When gaseous SbH2(SiMe3) (name: dihydrido(trimethylsilyl)antimony) is calculated with binary-encounter-Bethe (BEB) theory on G0W0 levels//ωB97X-D3(BJ) (remark: not checked against measurements), the electron-impact TICS at 70 eV is 19.2 Å², the electron-impact TICS at 100 eV is 18.0 Å², the electron-impact TICS at 200 eV is 13.4 Å², the electron-impact TICS at 500 eV is 7.54 Å² and the electron-impact TICS at 1000 eV is 4.48 Å².

We ran binary-encounter-Bethe (BEB) theory on G0W0 levels//ωB97X-D3(BJ) on gaseous AsPhCl2 (name: dichloro(phenyl)arsine) (remark: not checked against measurements) and found that its electron-impact TICS at 70 eV is 24.4 Å², its electron-impact TICS at 100 eV is 23.4 Å², its electron-impact TICS at 200 eV is 18.0 Å², its electron-impact TICS at 500 eV is 10.4 Å² and its electron-impact TICS at 1000 eV is 6.22 Å².